First-principles data

Pt<sub>8</sub>TaZr [Cmmm]; DFT-r2SCAN; lattice parameter a 3.982 Å; cell parameter along the b axis 20.12 Å; unit-cell parameter c 3.987 Å; ρ<sub>calc</sub> 19.06 g cm⁻³; ⟨d<sub>NN</sub>⟩ 2.805 Å
ZnN2O6 [Pa-3], -2.4% uniaxial strain along [110]; r²SCAN+D3(BJ); direction-averaged hole mass m<sub>h</sub> (harmonic mean) 3.427 m_e
AsBaMn [P4/nmm], at 4.5 GPa; BLYP (remark: doubtful: it relaxed to a cell whose proportions differ from the given one's by over 8%); mean atomic volume 24.6 A^3/atom
Cd<sub>3</sub>PbS<sub>4</sub> [Pm]; DFT-HSE06; mean atomic volume 27.6 A^3/atom